At the HSE06 on r2SCAN geometries level, a Ga atom (bonded to 4 O; 2.72 Å from the defect) at an O vacancy (charge +2; the missing O was bonded to 1 In and 2 Ga; nearest metals Ga at 2.2 Å, In at 2.5 Å, Ga at 2.7 Å, Ga at 3.2 Å and In at 3.7 Å) in amorphous InGaZnO4 quenched at 3 K/ps (remark: such values missed their lab check; a learned potential made the glass; includes a lasting rearrangement of the glass) shows a gallium-71 quadrupolar coupling C_Q of 16.4 MHz.